Calculated properties

HSE06 hybrid DFT predicts that Sn migration by the interstitial mechanism in monoclinic HfO2 (space group P21/c) (path: the lowest for long-range travel along one line, charge 0) (remark: not checked against measurements) has a migration barrier of 2.08 eV, a migration volume (positive if pressure raises the barrier) of 8.2 Å³, a slope of the migration barrier with tensile biaxial strain in the (001) plane of -155 meV/% and a slope of the migration barrier with tensile strain under uniaxial stress along [100] of -46 meV/%.

ωB97M-V//ωB97X-D3(BJ) predicts that the gas-phase dissociative ionization e⁻ + Nb(NtBu)(NEt2)2 → Nb(NEt2)2 + NtBu⁺ (rearranged) + 2 e⁻ (remark: not checked against measurements) has a thermochemical threshold energy at 0 K of 11.35 eV.

r²SCAN + SOC gives BiAg₂O₃ (space group Pnna) (r2SCAN structure, axes a < b < c) (remark: its Fermi surface is small, so slight doping could change this greatly) a mean Fermi velocity of 3.12 ×10⁵ m/s.

r²SCAN+rVV10 gives tetragonal HfO₂ (P42/nmc) whose cation sites are 6.25% La and 3.12% Si and whose O sites are 1.56% vacant for charge compensation (stress-free, one quasi-random Hf29La2SiO63 cell) (remark: the tetragonal cell is distorted, and is tetragonal only on average) an effective coordination number of O of 3.2 and a mean bond length of O of 2.111 Å.

scalar-relativistic Hartree-Fock predicts that an isolated pair of neutral La atoms (lowest electronic state found, classical scattering by the repulsive part of the potential, by centre-of-mass energy) (remark: not checked against measurements) has a momentum-transfer cross section (at 100 eV) of 6.78 Å², a momentum-transfer cross section (at 300 eV) of 4.17 Å², a momentum-transfer cross section (at 1000 eV) of 2.19 Å² and a momentum-transfer cross section (at 3000 eV) of 1.16 Å².

r²SCAN-D4/SMD//B3LYP-D4 with 12 explicit outer waters predicts that [NiF₂(H₂O)₄] = [NiF₂(OH)(H₂O)₃]⁻ + H⁺ in aqueous solution (remark: the same calculation in ωB97M-V/SMD missed its lab check; the method's mean absolute error on like measurements is 2.6 log units) has a pKa at 25 °C of 8.5.

LC-ωPBE-D3(BJ)/SMD//B3LYP-D4 gives the cleavage of the Si–Si bond in the Si cluster model Si(OH)₃-SiH₃ by HF in water (2 further explicit waters, etchant at 1 mol/L, associative path) (remark: this method missed its lab check; the change with temperature is unreliable) a log10 of the Eyring rate per bond in s⁻¹ (80 °C, 1 mol/L of etchant) of -4.2.

r²SCAN+rVV10//rev-vdW-DF2 predicts that CHNH₂* → CNH₂* + H* on Mo(111) (remark: not checked against measurements) has a reaction energy (each species adsorbed separately) of -0.74 eV.

PBEsol + Landauer transport gives the Σ37 (750)[001] symmetric tilt grain boundary in fcc Al (remark: the same calculation in r2SCAN missed its lab check) a specific resistance of 0.332 fΩ m², a mean electron reflection probability of 32.7 % and a Landauer conductance per area of 0.9857 ×10¹⁵ S/m².

HSE06 (partly with r²SCAN force constants) + T-matrix and Boltzmann transport predicts that the point defect La_Al in alpha-Al₂O₃ (neutral, La relaxed off the site, 1e20 defects/cm³, averaged over directions) (remark: the same calculation in r2SCAN missed its lab check; may not be converged in the phonon mesh) has a lattice thermal conductivity at 200 K of 38.8 W/(m K), a lattice thermal conductivity at 400 K of 19.1 W/(m K) and a lattice thermal conductivity at 600 K of 13.4 W/(m K).

DFT-LDA predicts that wurtzite AlN in which Mg replaces 8.33% of the cations and O replaces 8.33% of the anions (stress-free, one quasi-random Al44Mg4N44O4 cell, uniform polarization reversal through the layered hexagonal structure) has a spontaneous polarization (half the charge switched along c) of 129.6 μC/cm².

PBEsol on HSE06 geometries predicts that the mean line of the regular O atoms inside the amorphous GeO2 in a stack of (110)Ge/GeO₂ structure (remark: one small model of the interface) has a standard deviation over atoms of the initial-state O 1s shift of 0.12 eV.

r²SCAN+rVV10//rev-vdW-DF2 predicts that Rh(111) with adsorbed ZnCl (remark: the same calculation in rev-vdW-DF2 missed its lab check; the slab's lower magnetic state isn't used) has a formation energy (against Zn(s), HCl(g) and H2(g)) of -1.76 eV.

rev-vdW-DF2 gives the band of the rock of CH3 bonded to N (mixed with the rock of CH3 bonded to C; the higher in wavenumber of 2 such; one mode per cell) at the reacting site after the step Si-H* + Hf(NEtMe)4 → Si-NEtMe* + HfH(NEtMe)3 on Si(100)-(2×1), with one H on each dimer atom (1.2 nm² cell) (remark: the product may have lower forms) a harmonic wavenumber of 1203 cm-1.

transition-state theory on rev-vdW-DF2//r²SCAN+rVV10 predicts that (cyclopentadienyl)tris(dimethylamido)hafnium adsorbed on a full inhibitor layer of bis(dimethylamino)dimethylsilane (bound by SiMe2(NMe2)2 + H* → SiC4H12N* + C2H7N; 2.1 per nm²), less one molecule per cell, on a-SiO₂ with a surface OH coverage of 4.1 per nm² (1.45 nm² cell, gas at 10 Pa) (remark: not checked against measurements; one patch of a glass that a learned potential made; the reference layer relaxed to a lower form; the slab has a lower form; with estimated vibrations) has a log10 of the equilibrium fractional coverage by the intact molecule, ignoring reactions (250 °C) of -8.4.

GGA-PBEsol predicts that Ca-substituted rutile TiO₂ (8-f.u. supercell, 2 Ca_Ti, 2 oxygen vacancies) (lowest arrangement found, stress-free, space group Amm2, the ideal rutile cell's axes a ≤ b) (remark: not checked against measurements; the rutile cell is probably only metastable; the rutile cell is partly reconstructed; its symmetry isn't settled; undoped rutile TiO2 comes out much too soft; includes local shifts around the defects) has a mean polar displacement of Ti along a of 0.002 Å, a mean polar displacement of Ti along b of 0.002 Å, a mean polar displacement of Ti along c of 0.000 Å and an ionic polarization from formal charges of 6.5 μC/cm².

PBE0-D3(BJ)//ωB97X-D3(BJ) predicts that the gas-phase dissociative ionization e⁻ + HfF4(thf) → HfF4⁺ + THF + 2 e⁻ (thf: tetrahydrofuran) (remark: not checked against measurements) has a thermochemical threshold energy at 0 K of 14.83 eV.

HSE06 hybrid DFT predicts that the point defect Cuᵢ in alpha-Ga₂O₃ (remark: a further charge may be stable; a lower state may be missing; this method missed its lab check) has a highest stable charge of 3 e and a lowest stable charge of 0.00 e.

HISS predicts that the point defect Os_Si in beta-Si₃N₄ (net spin 0 μB at charge -2 and 1 μB at charge -3) (remark: one charge is never the lowest (negative U); the spin is unsure; such values missed their lab check) has a relaxation energy (charge -2, from the geometry of charge -3) of 1.35 eV, a Huang Rhys factor (charge -2, from the geometry of charge -3) of 29, an effective phonon energy (charge -2, along the -2/-3 configuration coordinate) of 42 meV, a relaxation energy (charge -3, from the geometry of charge -2) of 0.97 eV, a Huang Rhys factor (charge -3, from the geometry of charge -2) of 22 and an effective phonon energy (charge -3, along the -2/-3 configuration coordinate) of 37 meV.

r²SCAN+rVV10 predicts that the reaction [C4H7O]* + Hf(NMe2)4 → NMe2* + [C4H7O]Hf(NMe2)3* (Hf(NMe2)4 = tetrakis(dimethylamido)hafnium) at a full inhibitor layer of butanal (bound by butanal → C4H7O* + H*; 3.8 per nm²) on clean C54-TiSi₂(001) surface (1.57 nm² cell) (remark: not checked against measurements; from a constrained structure, not a true saddle; the slab has a lower form) has a transition-state energy (relative to the separated reactants) of 0.59 eV and an activation barrier (from the adsorbed state) of 1.58 eV.

HSE06 hybrid DFT predicts that the point defect Bᵢ in 4H-SiC (4H polytype, charge +2, spin 1/2, about C3v symmetry, nucleus: C with 4 Si at 1.88 to 1.90 Å, 4.22 Å from the atom with the most spin, mean of 3 alike) has a principal ¹³C hyperfine value (smallest in size) of 22.2 MHz, a principal ¹³C hyperfine value (middle in size) of 22.3 MHz, a principal ¹³C hyperfine value (largest in size) of 29.6 MHz and a core-polarization part of the isotropic ¹³C hyperfine coupling of -2.14 MHz.

HISS predicts that Si dangling bond with two Si and one O back bonds near the Si(001)/HfSiO₄ interface (0.6 Å into the Si from interface 2, the lower (001) face of Si against HfSiO4, Fermi level at the VBM of Si, against H2 molecules) (remark: one site in one model; a nearby site is lower; a lower state of another sort isn't counted; not checked against measurements) has a formation energy from the H-passivated site (charge -1) of 2.77 eV.

rev-vdW-DF2 predicts that c-C(CH₂CH₃)CH₂CH₂CH₂CH₂CH₂/Ru(0001) has a net Bader charge on the adsorbate of -0.15 e, a work function change on adsorption (one adsorbate per 1.02 nm²) of -1.26 eV and a highest harmonic wavenumber of the adsorbate of 3021 cm-1.

r²SCAN+rVV10 gives pseudomorphic Au/Pt(111) a biaxial misfit strain (positive if stretched) (against its own fcc (111)) of -4.3 %.